Simulation summary

AlCa2Ge (Amm2) by r²SCAN → plasma frequency 2.57 eV, rms Fermi velocity 4.85 ×10⁵ m/s, resistivity times mean free path 38.0 ×10⁻¹⁶ Ω m², lowest plasma frequency 1.35 eV, highest plasma frequency 3.89 eV, resistivity times mean free path along best axis 17.3 ×10⁻¹⁶ Ω m²
CuNi9Ta2 (P4/mmm) by r²SCAN → plasma frequency 2.53 eV, rms Fermi velocity 2.43 ×10⁵ m/s, resistivity times mean free path 24.4 ×10⁻¹⁶ Ω m², lowest plasma frequency 2.10 eV, highest plasma frequency 2.72 eV, resistivity times mean free path along best axis 21.1 ×10⁻¹⁶ Ω m²